First-principles data

[HISS] near-interface dangling-bond defect on a Si atom bonded to three O atoms, in SiO2 on (001) silicon (model 2), 2.6 Å into the amorphous SiO2 from interface 1, E_F at the VBM of Si, vs. H2 molecules (remark: one site in one model; its depth differs with its charge; not checked against measurements): formation energy from the H-passivated site (charge +1) = 2.00 eV